DFT results

According to r2SCAN+rVV10, α-quartz SiO2(10-10) with 7.6 vicinal silanols per nm², after adsorbing 4.6 HCl per nm² (simulation cell with a 1.31 nm² cross-section parallel to the surface) has a broken back-bond count per simulation cell of 0.

At the RPBE//r2SCAN+rVV10 level, the reaction NH2N(CH3)2(g) → NH2* + N(CH3)2* (dissociative adsorption; NH2 goes to the Al rest atom and N(CH3)2 to the Al adatom) at an adatom and the nearest rest atom (bare Al and bare Al) on clean AlN(0001)-2×2 with Al adatoms (1.00 nm² cell) (remark: r2SCAN+rVV10 missed its lab check on barriers) shows a barrier height ΔE‡ referenced to the adsorbed reactant state of 0.40 eV, a barrier height measured from the separated reactants of -0.31 eV and a backward energy barrier of 3.50 eV.

According to ωB97M-V/C-PCM//B3LYP-D4, Ge-H bond oxidation by H$_{2}$O$_{2}$ with HF in aqueous solution, GeH(SiH$_{3}$)$_{2}$-H cluster model of SiGe (one-step oxidation by 1 molar preassociated etchant with 3 added explicit waters) (remark: this method missed its lab check; B3LYP-D4 and ωB97M-V disagree, so the saddle may be misplaced; probably too high, as this functional overestimates saddles with a long O-O bond; ωB97M-V's barriers for Ge and SiGe are far above those from measured etch rates) has an effective activation Gibbs energy at 25 °C (maximum rise above the lowest preceding minimum, reactants included) of 156.2 kJ/mol and a log10 of the pseudo-first-order Eyring rate constant per bond in s⁻¹ at 25 °C and 1 mol/L preassociated etchant of -14.6.

According to PBE0-D3(BJ)/SMD//B3LYP-D4, neutral Ge–O bond hydrolysis in GeH(SiH$_{3}$)$_{2}$–OH (SiGe cluster model) in water (associative reaction in pure water with 3 more waters included explicitly) (remark: this method missed its lab check; in ωB97M-V/SMD it lies below a neighboring minimum, so is no barrier from that side) has a relative Gibbs free energy of TS1 (Ge-O bond forming and 2 H transfers, 25 °C, separated reactants set to zero) of 96.3 kJ/mol and a free energy of the second transition state (Ge–O bond breaking and 2 hydrogen transfers) with respect to the isolated reactants at 25 °C of 95.7 kJ/mol.

At the optB88-vdW on rev-vdW-DF2 geometries level, an ordered monolayer of the amine C8H19N (R-NH2 → RNH2*, R = octyl) on bare Ni(111) (3.85 molecules per nm², 1 per cell) (remark: this kind of calculation missed its lab check; such changes were mostly too negative; noisy by about 0.05 eV) shows a work-function modification Δϕ due to the coating of -2.69 eV.

According to r2SCAN+rVV10//rev-vdW-DF2, BH$_{2}$I(a) → BH$_{2}$(a) + I(a) on the Mo(111) facet (remark: not checked against measurements) has a surface reaction energy ΔE, each adsorbate in its own cell of -4.23 eV.

At the r2SCAN+rVV10//rev-vdW-DF2 level, C$_{2}$H$_{5}$ adsorbed on Ru(0001) with a precoverage of 2.9 PF$_{3}$ nm⁻² (1.02 nm² of surface per periodic cell) (remark: the same calculation in rev-vdW-DF2 missed its lab check on clean surfaces) shows an E$_{form}$ using CH$_{4}$ gas and H$_{2}$ gas as references of 0.69 eV and a shift in adsorption energy vs. the clean surface (positive if weaker) of -0.03 eV.

According to hybrid DFT (HSE06), Nb on Hf's site next to Sc on Hf's site in monoclinic HfO2 [P21/c] (charge -1, spin 1/2, about C1 symmetry, nucleus: Hf with 7 O at 2.05 to 2.26 Å, 3.29 Å from the atom with the most spin) has a Voronoi spin population of the atom of 0.000 electrons.

According to hybrid DFT (HSE06), a Co atom occupying an Al lattice site in rhombohedral perovskite lanthanum aluminum oxide (remark: this method missed its lab check on levels) has a ZPL position for electron capture by a center of charge +1 of 4.51 eV, a relaxation energy E$_{rel}$ (electron capture, initial charge +1) of 0.82 eV, a ⟨ħω⟩ (e⁻ capture, initial q = +1) of 78 meV, a lower bound on the HR factor for electron capture at charge +1 of 10.6, a classical electron capture barrier ΔE$_{b}$ (initial charge +1) of 4.14 eV and a vertical emission energy for radiative electron capture by the +1 state of 3.69 eV.

According to r2SCAN on r2SCAN+rVV10 geometries, a free-standing (001) film of 6 cation layers cut from monoclinic (P21/c) ZrO2 (2×1 cell, bare, doped with 1 La for Zr and 1 F for O per 54 Å² cell, dopants in the second cation layer) (remark: not checked against measurements) has an energy of solution of La from hexagonal La$_{2}$O$_{3}$ and HF, releasing monoclinic ZrO$_{2}$ and H$_{2}$O of -1.098 eV per La and a ΔE$_{vac}$(doped) − ΔE$_{vac}$(undoped) with ΔE$_{vac}$ taken as dopant-side face minus far face of 0.35 eV.

At the PBEsol on HSE06 geometries level, the P–N complex (P$_\text{N}$–N$_\text{i}$) in wurtzite gallium(III) nitride [P6$_{3}$mc] (charge 0, spin 1/2, about Cs symmetry, nucleus: Ga with 3 N at 1.92 to 1.97 Å and 1 P at 2.18 Å, 2.18 Å from the atom with the most spin) (remark: the isotropic part lacks core polarization) shows a ⁶⁹Ga isotropic hyperfine coupling of -45.3 MHz and an axial hyperfine coupling constant b of ⁶⁹Ga (with A∥ = a + 2b) of -3.85 MHz.

At the r2SCAN+rVV10 level, a parallel bilayer of CdI2-type ZnBr2 on HfSe2 sliding from AbC AbC to AbC BcA stacking (site order bottom to top, uppercase = anion, coherently strained layers) (remark: not checked against measurements) shows an in-plane lattice parameter a of 3.739 angstrom, a biaxial strain Δa/a$_{0}$ of the HfSe$_{2}$ sheet of -0.26 %, a biaxial strain of the CdI2-type ZnBr2 layer of 0.40 %, a Δ(V$_{vac}$,top − V$_{vac}$,bottom) of -42.0 mV, a reversible 2D polarisation P$_{⊥}$ (half the absolute change in perpendicular dipole moment per unit area) of 0.186 pC/m and an interlayer binding energy, AbC AbC stacking of 14.69 meV/Å^2.

At the B3LYP-D4/C-PCM level, transition state no. 3 for Si-O bond cleavage of the SiO$_{2}$ cluster model Si(OH)F$_{2}$-OSiH$_{3}$ by aqueous H$_{3}$O⁺-assisted acid hydrolysis (6 further explicit waters, etchant at 1 mol/L, associative path; at this point: H transfer) shows a silicon–oxygen separation along the bond to the leaving group of 1.852 angstrom and a magnitude of the imaginary frequency ν‡ of 517 1/cm.

At the r2SCAN+rVV10 level, the band of the rock of NH2 bonded to Si (the higher in wavenumber of 2 such; 3 modes per cell) at the reacting site after the step N-H* + HfI4 → N-HfI3* + HI on β-Si$_{3}$N$_{4}$(0001) (NH$_{2}$: 6.0 nm⁻², NH: 6.0 nm⁻²) (cell covering 1.5 square nanometres) (remark: such values missed their lab check in r2SCAN+rVV10; the product may have lower forms) shows a harmonic wave number of the lowest-energy mode in the band of 883 1/cm and a harmonic vibrational frequency of the band's highest mode of 896 1/cm.

According to HSE06 ΔSCF on r2SCAN+rVV10 geometries, a Cl atom (bonded to Hf; one of 2 alike) of intact adsorbed HfCl4 on hydroxylated α-Al$_{2}$O$_{3}$(0001) (5.1 terminal OH/nm², 5.1 bridging OH/nm²) (surface coverage 0.73 nm⁻²) (remark: its lab check passed, but had no case like this; a bond of the surface opens) has a BE(Cl 2p3/2) relative to E$_{vac}$ of the surface prior to adsorption (single-line experimental calibration) of 204.60 eV.

At the B2GP-PLYP-D3(BJ)//ωB97X-D3(BJ) level, the gas-phase dissociation Se(NH2)(NEt2) → Se(NEt2) + NH2 (remark: not checked against measurements) shows a bond dissociation energy at 0 K of 2.09 eV.

At the PBE0-D3(BJ)//ωB97X-D3(BJ) level, the gas-phase dissociation BMe3(thf) → BMe2(thf) + CH3 (thf: tetrahydrofuran) (remark: not checked against measurements) shows a bond dissociation energy at 0 K of 4.06 eV.

At the rev-vdW-DF2 level, an ordered monolayer of the carboxylic acid C7H6O2 (R-COOH → RCOO* + H*, R = phenyl, H* on a surface anion) on clean RuO$_{2}$(110) surface (Γ = 2.55 molecules nm⁻², 1/cell) (remark: this kind of calculation missed its lab check; r2SCAN+rVV10's magnetism here may be an artefact; without spin, though the layer may be magnetic) shows a d$_{SAM}$ (top uncoated-surface atom to top adsorbate atom, excl. H) of 5.5 angstrom.

According to r2SCAN+rVV10 on r2SCAN geometries, the recoil ejection of S from the surface of initially clean Cu(110) surface with S at a coverage of 11.2 × 10¹⁴ cm⁻² (topmost S, bonded to 4 Cu atoms of the slab, initial velocity along the outward normal, 0.72 nm² supercell, T = 0 K) (remark: the same calculation in r2SCAN missed its lab check on differences between elements' cohesive energies) has an unrelaxed removal energy of neutral S (all atoms fixed) of 5.71 eV.

At the DFT (r2SCAN) level, an O atom (bonded to 3 In; 3.09 Å from the defect) at an O vacancy (charge +2; the missing O was bonded to 1 In and 2 Ga; nearest metals Ga at 2.1 Å, Ga at 2.2 Å, In at 2.8 Å, In at 3.4 Å and In at 3.5 Å) in amorphous mixed oxide of indium, gallium and zinc in the atomic proportions 3:1:1 (remark: not checked against measurements; a learned potential made the glass; without the cell's charged background, about 0.2 eV higher per unit of positive charge; with the core hole its sign may differ) shows an O 1s BE shift (initial state only) vs. mean O BE of the defect-free film of -0.51 eV and an initial-state O 1s core-level shift (CLS) from the same atom's binding energy in the pristine structure of 0.16 eV.

At the DFT (r2SCAN) level, interstitial H near the interface of SiO2 on relaxed Si0.75Ge0.25(001) (8.6 Å into the Si0.75Ge0.25 from interface 1, bonded to 2 Si at charge +1, bonded to 1 Si at charge -1) (remark: one site in one model; its depth differs with its charge; the same calculation in HSE06 missed its lab check) shows an effective electron correlation energy, U_eff, of the defect in charge state 0 of -0.33 eV.

According to DFT (r2SCAN), interstitial Sb in amorphous SiBCN containing 8% H (defect charge +2, energetically preferred site of each cell, arithmetic mean over cells) (remark: the glass is a bond-switching model; the guest binds to a flaw of the glass in some cells; charge or spin leaves the guest in some cells) has a Bader effective charge of Sb, positive for electron loss of 0.81 e and a N↑ − N↓ of 1 μB.

According to HISS, a N atom occupying an O lattice site in tetragonal rutile stannic oxide (total magnetic moment 1 μB for q = 0 and 0 μB for q = -1) (remark: such values missed their lab check) has a full width at half maximum of the emission band at 0 K for hole capture at charge -1 of 0.53 eV.

At the LAK ΔSCF on r2SCAN geometries level, an O atom (neighbours Zn at 2.06 Å (which has 3 O), In at 2.12 Å (5 O), In at 2.17 Å (5 O), In at 2.33 Å (6 O); 2.72 Å from the defect) at an O vacancy (charge 0; the missing O was bonded to 1 In and 3 Zn; nearest metals Zn at 1.6 Å, Zn at 1.8 Å, Zn at 1.8 Å, In at 2.6 Å and Zn at 3.1 Å) in amorphous InZnO_x (In/Zn = 1/3) (remark: not checked against measurements; a learned potential made the glass) shows an oxygen 1s core-level binding energy minus its mean value in the film without defects of -0.12 eV.

At the hybrid DFT (HSE06) level, a Pt atom occupying a Zr lattice site in ordered Hf$_{0.5}$Zr$_{0.5}$O$_{2}$ [Cmmm] (remark: a charge may not be stable) shows a zero-phonon line (ZPL) for hole capture at q = -1 of 3.34 eV, a Franck–Condon shift for hole capture at charge -1 of 1.67 eV, a mean phonon energy of the q → q + 1 hole-capture transition with q = -1 of 59 meV, a lower bound to the Huang-Rhys S factor for hole capture at a centre in charge state -1 of 28.2, a classical hole capture barrier (q = -1) of 0.42 eV and a PL peak position for radiative hole capture by the -1 charge state of 1.67 eV.

At the PBEsol on HSE06 geometries level, the Be–vacancy complex (Be$_\text{B}$–v$_\text{N}$) in h-boron nitride [P6$_{3}$/mmc] (at the measured lattice, charge +1, spin 1/2, about Cs symmetry, nucleus: B with 3 N at 1.40 to 1.48 Å, 2.57 Å from the atom with the most spin, mean of 2 alike) (remark: this charge is never the stable one) shows an isotropic ¹¹B hyperfine coupling constant of 8.10 MHz, a dipolar hyperfine coupling T of ¹¹B (A∥ = a$_{iso}$ + 2T) of 0.99 MHz, a nuclear quadrupole coupling constant of ¹¹B of 3.36 MHz and a Voronoi spin population of the atom of 0.004 electrons.

According to PBEsol on HSE06 geometries, the Cd–Cd complex (Cd$_\text{In}$–Cd$_\text{In}$) in zinc-blende indium(III) phosphide [F$\bar{4}$3m] (charge -1, spin 1/2, about C2v symmetry, nucleus: In with 4 P at 2.52 to 2.57 Å, 2.52 Å from the atom with the most spin, mean of 2 alike) (remark: probably depends on the cell's size; the isotropic part lacks core polarization) has an A$_{iso}$(¹¹⁵In) of -40.8 MHz and an axial component of the ¹¹⁵In hyperfine tensor, (A∥ − a$_{iso}$)/2 of -1.11 MHz.

At the LAK on r2SCAN geometries level, a Ga atom (bonded to 5 O; 2.80 Å from the defect) at an O vacancy holding two H (charge +2; as one H on metal and a hydroxyl; the missing O was bonded to 1 In, 1 Ga and 1 Zn; nearest metals Ga at 2.0 Å, In at 2.2 Å, Zn at 2.2 Å, Ga at 3.2 Å and Ga at 3.8 Å) in amorphous In-Ga-Zn oxide (In:Ga:Zn = 1:4:1) (remark: such values missed their lab check; a learned potential made the glass) shows a ⁷¹Ga quadrupole coupling C_Q (eQV_zz/h) of 17.6 MHz.

At the DFT (r2SCAN) level, carbon on the silicon sublattice at the Si core of a basal 90° Shockley partial in carborundum [P6$_{3}$mc] (4H polytype, Burgers vector 1/3⟨1-100⟩, line along ⟨11-20⟩, glide plane (0001), core structure: glide set, with the single-period reconstruction, one defect per 12.3 Å of line) (remark: this method missed its lab check in Si) shows a binding energy to the dislocation (positive = attractive) at a Fermi level 0.51 eV above the VBM of 2.11 eV and a binding energy to the dislocation (positive = attractive) at a Fermi level 2.07 eV above the VBM of 1.20 eV.

According to RPBE on rescaled rev-vdW-DF2 geometries, inward diffusion of O at the Al-terminated NiAl(100) surface (the most weakly bound atom of an adsorbed layer of 10.6 O atoms/nm² (7 per cell), with the others left on the surface, from its most stable site on the surface to that up to 2.15 Å deep) (remark: not checked against measurements; the layer reconstructs the surface, and other reconstructions may be lower; metastable, as a structure with a displaced host atom lies lower; a whole plane shifted sideways, so it may depend on the slab's size; the saddle leads to a state with a displaced host atom) has an E$_{a}$ (overall, without ZPE) of 1.53 eV.

At the DFT (r2SCAN) level, a Si dangling bond back-bonded to three Si atoms near the HfO$_{2}$/Si(001) interface (0.6 Å into the Si from interface 1, the upper (001) face of Si against HfO2, total charge 0, reaction: Si• + HCl → Si-Cl + H) (remark: one path at one site in one model; the bonds that change differ from those named; the released atom ends up bonded, not free; more than one step, with one saddle converged; not checked against measurements) shows a ΔE$_{TS}$ vs. DB⁰ + HCl(g) of 1.09 eV.

According to DFT (r2SCAN), C substituting for Si at the coincidence interface of B20 CoSi(001) with bcc Ta(110) (substituting on the most compressed Si site, one solute atom per 1.15 nm², matched at 6:15 surface cells, rotated by 1°, Ta strained by 2.7% and -3.2%) (remark: not checked against measurements; an idealized interface, with no sites tried inside the Ta; r2SCAN probably overstates its magnetism; a lower structure may exist; a lower, rearranged form isn't counted; may not be fully relaxed; the host has moments that may be an artifact; the interface was relaxed in a higher electronic state) has an E$_{seg}$ relative to a substitutional site in bulk CoSi (negative if bound) of -0.81 eV.